Calculated properties

formula, symmetry, theory, remark, mean Cr–neighbor distance (12 nearest neighbors) [Å], mean Al–neighbor distance (12 nearest neighbors) [Å]
Y₆AlCr₂N₃, No. 12, r²SCAN, not the ground state, 3.338, 3.334